crystal & system & functional & remark & result \\
\hline
the reaction cyclo[CH2CH2CH2CH2CH2CH2CH2CH]* → cyclo[CH2CH2CH2CH2CH2CH2CHCH]* + H* on Ir(100) & - & rev-vdW-DF2 & this method missed its lab check & E$_a$ from the adsorbed reactant 0.16 eV \\
the reaction Ru(C6H6)(tmm)* → Ru(cyclo[CCHCHCHCHCH])(tmm)* + H* on Ru(0001) precovered with 10.1 O per nm² & 1.59 nm² cell, tmm: trimethylenemethane & rev-vdW-DF2 & this method missed its lab check on clean surfaces' barriers & E$_a$ from the adsorbed reactant 0.95 eV; E$_{TS}$(covered) − E$_{TS}$(clean), both relative to the gas phase 0.93 eV \\
the reaction HCOOH* → COOH* + H* on Mo(110) precovered with 2.3 (Cp) per nm² & 1.75 nm² cell & optB88-vdW//rev-vdW-DF2 & the same calculation in rev-vdW-DF2 missed its lab check on clean surfaces' barriers; the barrier may be too high, as the path starts above the reactants' lowest state & E$_a$ from the adsorbed reactant 0.43 eV \\
scission of surface-bound CCF$_2$ into surface-bound CF$_2$ and a carbon adatom on Rh(100) & - & RPBE//rev-vdW-DF2 & - & E$_a$ from the adsorbed reactant 0.96 eV \\